crystal & case & theory & remark & Bader charge of K [e] & total spin magnetic moment [Bohr magnetons] \\
\hline
interstitial K in amorphous La2O3 & q = +1, average of the lowest-energy sites of the cells & r2SCAN & a learned potential made the glass & 0.80 & 0 \\